Computed values

- Ca6ZrSe8 (No. 225), biaxial ε∥ = -2.25%, (001) plane: r²SCAN E_strained − E_unstrained 10.47 meV per atom, direction-averaged in-plane stress σip (positive for tension) -2.892 GPa
- Ir3Ga2B (No. 25): PET-OMat-S (machine-learned potential) lowest optical phonon frequency at Γ (imaginary shown as negative) 52.69 1/cm
- TiPtAg (No. 107): HSE12s DOS within ~0.2 eV of EF 0.308 states/eV per atom, average electron speed at the Fermi level 5.372 10⁵ m/s, Hill-averaged shear modulus GH 62.97 GPa, Young's modulus E in the Hill approximation 166.9 GPa, elastic modulus C11 223.3 GPa, elastic modulus C12 179.0 GPa
- MgAu2SiSe4 (No. 121): HISS+SOC computed electronic band gap 1.21 eV
- RuB (P63/mmc): GGA-PBEsol (remark: without LO-TO splitting) highest phonon wavenumber at q = 0 (without LO–TO splitting) 560 1/cm
- ZrScAu2 (No. 99): rev-vdW-DF2 (remark: doubtful: it includes the strain energy of another functional's geometry) mixing enthalpy with respect to P4/nmm ZrAu and P4/nmm ScAu 39.92 meV per atom
- Ag3AsSe4 (No. 215), biaxial ε∥ = -2.4%, (111) plane: r²SCAN average volume per atom 25.6 Å^3/atom
- TaCrC (No. 156), biaxial ε∥ = +0.75%, (11-20) plane: r²SCAN DOS within ~0.2 eV of EF 0.436 states/eV per atom, average electron speed at the Fermi level 3.983 10⁵ m/s, E_strained − E_unstrained 2.274 meV per atom, direction-averaged in-plane stress σip (positive for tension) 4.059 GPa
- Ge2SSe3 (Cm), -3.6% biaxial strain in the (001) plane: SevenNet-l3i5+D3(BJ) (machine-learned potential) E_strained − E_unstrained 14.25 meV per atom, direction-averaged in-plane stress σip (positive for tension) -2.491 GPa
- ZrTiGe2O8 (No. 71), under 2.5 GPa: r²SCAN (remark: without LO-TO splitting) highest phonon wavenumber at q = 0 (without LO–TO splitting) 845 1/cm
- LaPtIn3 (No. 107), +2% (001) biaxial strain, out-of-plane dimension fixed: r²SCAN DOS within ~0.2 eV of EF 0.466 states/eV per atom, E_strained − E_unstrained 8.685 meV per atom, direction-averaged in-plane stress σip (positive for tension) 2.674 GPa
- Na2YInO4 (No. 10), constrained to the Na2YBiO4 lattice: HSE06 computed direct gap Eg,dir 3.591 eV
- CaCuN (No. 131): HLE17 computed direct gap Eg,dir 1.313 eV
- FeRuGa6 (No. 31): LDA me* 0.79 mₑ
- Rb (No. 139): MS2 DOS within ~0.2 eV of EF 0.883 states/eV per atom, average electron speed at the Fermi level 7.659 10⁵ m/s
- Si3GeC6 (Cm), +1.5% biaxial strain in the (100) plane, other dimensions held: HSE06 (remark: without LO-TO splitting) highest phonon wavenumber at q = 0 (without LO–TO splitting) 975 1/cm
- Cu4SiGeSe6 (No. 8): r2SCAN+rVV10 computed electronic band gap 0.00 eV
- CaSc2Se4 (No. 97), constrained to the CaAl2Se4 lattice: HSE06 computed direct gap Eg,dir 2.003 eV
- Mg2Cd3ZnTe6 (P-4m2): DD-r2SCANH computed direct gap Eg,dir 2.533 eV
- Tl2Au2Se3S (No. 38), +2.4% [010] uniaxial strain: GGA-PBEsol average volume per atom 25.8 Å^3/atom
- Li2LaBiSe4 (No. 10): LDA computed electronic band gap 1.24 eV
- BaCdOSe (No. 186), biaxial ε∥ = +1.5%, (0001) plane: r2SCAN+D4 E_strained − E_unstrained 3.354 meV per atom, direction-averaged in-plane stress σip (positive for tension) 1.415 GPa
- fluorite ThO2, ε = -2.25% along [111], all other strain components zero: MS0 E_strained − E_unstrained 7.840 meV per atom, longitudinal stress in uniaxial tension (+) or compression (−) -7.434 GPa
- Cs2Rb2Li2BiSb (Pm): GGA-PBEsol Hill-averaged shear modulus GH 6.14 GPa, Young's modulus E in the Hill approximation 15.84 GPa, highest Γ-point phonon frequency of the simulation cell 423.4 1/cm, mixing enthalpy with respect to P21/m CsRbLiSb and P21/m CsRbLiBi 0.226 meV per atom, polycrystalline Poisson's ratio ν (Hill average) 0.291, longitudinal acoustic velocity (polycrystalline average) 2.285 km s⁻¹